crystal & symmetry & functional & energy of mixing from Cr2C and Mo2C in the I4/mcm structure [meV/atom] \\
\hline
orthorhombic CrMoC & Ima2 & SevenNet-l3i5 (machine-learned potential) & 74.02 \\